Simulation summary

amorphous Ga-Zn oxide (Ga:Zn = 2:1), O atom (bonded to 3 Ga and 1 Zn; to 2 Ga and 1 Zn without the defect; 3.16 Å from the defect) at an O vacancy holding one H (charge -1; as H on metal; the missing O was bonded to 2 Ga and 1 Zn; nearest metals Ga at 1.4 Å, Zn at 1.5 Å, Ga at 2.1 Å, Zn at 3.1 Å and Ga at 3.3 Å) by HSE06 on r²SCAN geometries (remark: such values missed their lab check; a learned potential made the glass; metals trap two of the electrons, and in HSE06 such forms are almost never as stable as charge +1) => ¹⁷O C_Q 1.64 MHz
adsorbed CO on Si-terminated IrSi(011), with lattice axes ordered b < a < c, slab cell with a surface area of 1.57 nm² by rev-vdW-DF2 (remark: not checked against measurements; lies above a mixture of thinner and denser layers in rev-vdW-DF2) => coverage-averaged adsorption energy at 6.4/nm², per adsorbate, negative when stable -1.28 eV, coverage-averaged adsorption energy at 7.6/nm², per adsorbate, negative when stable -1.18 eV
ordinary-density a-SiO<sub>2</sub> constructed with a bond-switching algorithm, one CO2 molecule by PBE0-D3(BJ) on r²SCAN+rVV10 geometries (remark: not checked against measurements; the glass is a bond-switching model) => solution energy E<sub>sol</sub> at the lowest-energy site (gas-phase reference, negative = bound, median over 5 simulation cells) -0.42 eV
fragmentation of surface-bound SiCl<sub>3</sub>N(C(CH<sub>3</sub>)(NCH<sub>3</sub>))(CH<sub>3</sub>) into SiCl<sub>3</sub> and N,N'-dimethylacetamidinate (Me-amd) adsorbates on MnP-type RhSi(011) with silicon termination (lattice constants b < a < c), Me-amd: N,N'-dimethylacetamidinate by harmonic transition-state theory on RPBE//rev-vdW-DF2 (remark: a lower, chelated state may have been missed; a lower path, on which other bonds change too, may exist; only an estimate, as no saddle converged; the reactant is unbound in this method, so this means little) => log10(k<sub>f</sub>/s⁻¹) at 200 °C -2.8, log10(k<sub>f</sub>/s⁻¹) at 300 °C 0.2, log10(k<sub>f</sub>/s⁻¹) at 400 °C 2.3
w-AlN, Sn<sub>Al</sub>, charge state -1, free-carrier scattering neglected, defect concentration 1 × 10²⁰ cm⁻³ by HSE06 (partly with r²SCAN force constants) + T-matrix and Boltzmann transport (remark: the same calculation in r2SCAN missed its lab check on dopants that give free carriers; the defect's scattering is probably a little low) => 300 K lattice thermal conductivity k<sub>⊥c</sub> 93.0 W m⁻¹ K⁻¹, c-axis lattice thermal conductivity κ<sub>L</sub> at 300 K 99.8 W m⁻¹ K⁻¹
YAlSi [Cmcm], r2SCAN structure, axes a < c < b by r²SCAN + Boltzmann transport with a constant mean free path (remark: not checked against measurements) => three-axis average of the transverse orbital MR at a field-mean free path product of 100 T nm 1.3 %, three-axis average of the transverse orbital MR at a field-mean free path product of 1000 T nm 38 %, three-axis-averaged longitudinal orbital magnetoresistance at Bλ = 100 T·nm 0.46 %, three-axis-averaged longitudinal orbital magnetoresistance at Bλ = 1000 T·nm 15 %
amorphous HfO2 with 6.7 OH per nm², reaction O-[C6H11]* + HfCl4 → O-HfCl3* + [C6H11]Cl at a full inhibitor layer of 3-hexyne (bound by hexyne + H* → C6H11*; 2.5 per nm²), less one molecule per cell,, 1.19 nm² cell, gas at 10 Pa by transition-state theory on rev-vdW-DF2//r²SCAN+rVV10 (remark: not checked against measurements; one patch of a glass that a learned potential made; with estimated vibrations) => log10 of the net rate per site in s⁻¹ at 150 °C, for this reaction in the absence of competing ones -7.1, log10 of the net rate per site in s⁻¹ at 250 °C, for this reaction in the absence of competing ones -3.4, log10 of the net rate per site in s⁻¹ at 350 °C, for this reaction in the absence of competing ones -2.6
anion dissociation (PbBr<sub>2</sub>⁻ → PbBr + Br⁻, gas phase) by ωB97M-V//ωB97X-D3(BJ) (remark: not checked against measurements) => E<sub>diss</sub> at 0 K 1.44 eV
C segregated at the fcc Cu Σ5 (310)[001] symmetric tilt GB, interstitial segregant, 1.24 atoms/nm² of boundary by LAK + Landauer transport (remark: the same calculation in r2SCAN missed its lab check on pure metals' clean boundaries) => increase in resistance-area product over the clean boundary 0.155 fΩ m², Sharvin-corrected specific resistance 0.312 fΩ m², R̄ 26.3 %, G/A (Landauer) 0.8423 ×10¹⁵ S/m²
gas-phase reaction Ru(cyclo[CHCHCHCHN])(EtCp) + Si(NH2)4 → Ru(EtCp)(NH2) + Si(NH2)3(cyclo[NCHCHCHCH]), second reactant: a molecular model of an amino group; surface modeled: silicon nitride by transition-state theory with Eckart tunneling on PW6B95-D3(BJ)//ωB97X-D3(BJ) (remark: not checked against measurements; in ωB97M-V at 300 °C it's limited by the products' separation, so only an upper bound) => base-10 logarithm of the limiting high-pressure rate constant k<sub>∞</sub> in cm³ molecule⁻¹ s⁻¹ at 100 °C -35.0, base-10 logarithm of the limiting high-pressure rate constant k<sub>∞</sub> in cm³ molecule⁻¹ s⁻¹ at 200 °C -29.2, base-10 logarithm of the limiting high-pressure rate constant k<sub>∞</sub> in cm³ molecule⁻¹ s⁻¹ at 300 °C -25.6, base-10 logarithm of the limiting high-pressure rate constant k<sub>∞</sub> in cm³ molecule⁻¹ s⁻¹ at 400 °C -23.5
ZrIr [Cmcm], at the r2SCAN equilibrium geometry, lattice constants ordered a < c < b by HSE06 + Boltzmann transport with a constant relaxation time (remark: the same calculation in r2SCAN missed its lab check on Hall coefficients for a constant mean free path; a component's sign depends on the scattering that is assumed; so anisotropic that a polycrystal's value can lie far from the mean) => 295 K ordinary Hall coeff. (low field, B along a, − for electrons, + for holes) 19.1 ×10⁻¹⁰ m³/C, ordinary Hall coefficient for B ∥ b and ω<sub>cτ</sub> ≪ 1 at 295 K (R<sub>H</sub> < 0 for electrons) -0.356 ×10⁻¹⁰ m³/C, ordinary weak-field Hall coefficient at 295 K with the field along the c axis (negative for electron-like carriers) 2.21 ×10⁻¹⁰ m³/C, low-field ordinary Hall constant at 295 K, averaged over field directions (positive if hole-like) 6.97 ×10⁻¹⁰ m³/C
P42/nmc tetragonal Hf<sub>0.5</sub>Zr<sub>0.5</sub>O<sub>2</sub> containing 37.5% tin on the metal sites, no applied stress, one SQS realization with cell contents Sn<sub>12</sub>Hf<sub>10</sub>Zr<sub>10</sub>O<sub>64</sub> by LDA (remark: the same calculation in r2SCAN+rVV10 missed its lab check; the cell is held, and may deform if free; linear only in small fields) => mean static dielectric constant at fixed strain 41.6, lowest principal static κ at fixed strain 17.7, intermediate principal static dielectric constant at constant strain 34.9, greatest principal value of the static relative permittivity tensor at zero strain change 72.2
interstitial H in a stack of a-SiO<sub>2</sub> between Ru(0001) electrodes, O-enriched by 1.1 per nm², 3.2 Å deep in the electrode from interface 2, areal density 10.5×10¹³ cm⁻² by LAK (remark: one site in one model) => QTAIM atomic charge of H -0.32 e
B-Ta2O5 [C2/c], Rh on Ta's site by r²SCAN (remark: the spin is unsure) => number of singly occupied orbitals in the +4 charge state 0.0, number of singly occupied orbitals in the +3 charge state 1, number of singly occupied orbitals in the +2 charge state 2, number of singly occupied orbitals in the +1 charge state 3, number of singly occupied orbitals in the 0 charge state 2, number of singly occupied orbitals in the -1 charge state 1
the reaction AlH(CH3)2* → AlH(CH3)* + CH3* on Al-terminated θ-CuAl2(001) precovered with 2.2 acac per nm², 1.83 nm² cell, acac: acetylacetonate by harmonic transition-state theory on optB88-vdW//rev-vdW-DF2 (remark: the same calculation in rev-vdW-DF2 missed its lab check on clean surfaces' barriers; the surface itself rearranges; the layer rearranges into a lower form than its reference; the layer has a lower arrangement that the search missed; counts from the reactant's rearranged layer) => log10(k<sub>f</sub>/s⁻¹) at 200 °C 12.6, log10(k<sub>f</sub>/s⁻¹) at 300 °C 12.6, log10(k<sub>f</sub>/s⁻¹) at 400 °C 12.6
NH<sub>2</sub>/NH-terminated amorphous Si<sub>3</sub>N<sub>4</sub> (4.3 NH<sub>2</sub>/nm², 4.3 NH/nm²), dicarbonyl(cyclopentadienyl)(ethyl)ruthenium adsorbed on a full inhibitor layer of acetylacetone (enol) (bound by Hacac + NH2* → C5H7O2* + NH3; 3.4 per nm²), less one molecule per cell,, 1.16 nm² slab cell, gas phase at 10 Pa by transition-state theory on r²SCAN+rVV10 (remark: not checked against measurements; one patch of a glass that a learned potential made; the slab has a lower form; with estimated vibrations) => log10 of the equilibrium site occupancy (fraction of sites) by the intact molecule at 250 °C, neglecting reactions -6.7